Computed values

Compound; Symmetry; Functional; Alloy formation enthalpy from the Imm2 parent compounds Sn2Si3 and Sn2Ge3 [meV atom⁻¹]
Sn4SiGe5; Imm2; DFT-HSE06; 0.818